Calculated properties

| crystal | symmetry | method | result |
|---|---|---|---|
| Ag6 O8 Re2 Se1 Te1 | P2_1 | HSE06 | computed bandgap 1.88 eV |
| VCr2 | I4/mmm | r2SCAN | formation enthalpy 0.03 eV/atom |